DFT results

PBE0-D3(BJ) run on the gas-phase reaction TiCl4(C2H4) → TiCl4 + C2H4 (remark: a ligand is only loosely held) finished: shortest Ti-C separation between the reactant's central atom and its leaving ligand = 3.926 Å, maximum Ti-C distance to the leaving ligand in the reactant = 3.931 Å, total Wiberg-Mayer bond order to the leaving ligand = 0.00, q_Bader(leaving ligand) in the reactant = 0.01 e, De (frozen fragment geometries) = 13 kJ mol⁻¹